[DFT-HSE06] triclinic Ag3CuS8Si2Zn2 (space group P1): formation energy per atom = -0.61 eV atom⁻¹
[DFT-PBEsol] monoclinic Mn-Fe-Pt compound MnFe2Pt8(001) surface (space group C2/m), 11.8-Å-thick slab: theoretical energy band gap = 0.00 eV
[WC] YLu2TaO7 (space group Cmcm), Hf substituting for Lu, 1 in 8: total magnetic moment per cell = 1 Bohr magnetons, max. atomic spin moment m_s = 0.281 Bohr magnetons
[HISS] orthorhombic Ba2MgP2 (barium magnesium phosphide) (space group Cmc21), (100)-oriented surface, 8.9-Å-thick slab: electron affinity (EA) = 2.26 eV
[MS-PBEl] monoclinic Ag4Se4Si (space group Cm) (remark: doubtful: it includes the strain energy of another functional's geometry): formation energy per atom = -0.11 eV atom⁻¹
[DFT-PBEsol] monoclinic KBiO2 (potassium bismuth oxide) (space group C2/c), (100)-oriented surface, 9.6-Å-thick slab: VBM depth below vacuum = 5.33 eV
[DFT-r2SCAN] hexagonal Zr3Nb2Ge3 (zirconium niobium germanide) (space group P63/mcm), neutral Nb-site vacancy, cell size N_atoms = 32: density of states N(E) averaged over approximately E_F ± 0.4 eV = 0.516 states/eV per atom
[PBEsol+SOC] Hf-Nb-Mo compound HfNb6Mo2, slab cut parallel to the (001) plane, thickness t ≈ 9 Å (ordered-cell indices), Ti substitution at the outermost Nb sites: density of states N(E) averaged over approximately E_F ± 0.2 eV = 1.017 states/eV per atom
[r2SCAN+rVV10] Hf2ZrS3Se3 (space group R3), Mo substituting for Zr, 1 in 4: substitution energy = 3.96 eV
[rVV10] 3R graphite (C), Cl substitutional, 1 out of 50 (remark: doubtful: the moment doesn't fit the electron count, so bands are partly filled on this k-mesh): total magnetic moment per cell = 0.556 Bohr magnetons, max. atomic spin moment m_s = 0.058 Bohr magnetons
[DFT-HSE06] Sr2Ag4ZnSn3 (space group P-4m2), neutral Ag vacancy (site 2 of 3), 30-atom cell: density of states N(E) averaged over approximately E_F ± 0.4 eV = 0.404 states/eV per atom
[MS-B86bl] VPd8 (space group I4/mmm), Au substituting for Pd (next to 10 Pd and 2 V), 1 in 24 (remark: doubtful: it includes the strain energy of another functional's geometry): substitution energy = 0.05 eV
[DFT-r2SCAN] tetragonal CaAuZn2Ge (calcium gold zinc germanide) (space group I4mm), neutral antisite Ca on the Au sublattice, cell size N_atoms = 25: avg. 1NN radial relaxation around the defect (+ outward, − inward) = 0.334 Å, maximum host-atom displacement Δr_max = 0.539 Å
[WC] ScV2Ga4 (space group I4/mmm), (101) surface, 16.0 Å film (remark: doubtful: it includes the strain energy of another functional's geometry): surface energy = 1.72 J m⁻²
[DFT-r2SCAN] cubic Ba2IrO6 (barium iridium oxide) (space group Fm-3m), neutral Ba-site vacancy, cell size N_atoms = 72: density of states N(E) averaged over approximately E_F ± 0.4 eV = 0.578 states/eV per atom
[r2SCAN+D4+SOC] triclinic As2Ga4In3Sb5 (space group P1), neutral Sb-site vacancy (site 4 of 5), 28-atom simulation cell, with respect to the elemental phases (remark: doubtful: it includes the strain energy of another functional's geometry): formation energy E_f = 2.87 eV